DFT results

Q: What does r²SCAN+SOC give for the neutral zirconium vacancy (V_Zr) (site 2 of 2) in Zr4C2SbS in P-6m2, No. 187 (cell size N_atoms = 32)?
A: The mean density of states in a window of roughly ±0.4 eV centred on E_F is 0.364 states/eV per atom.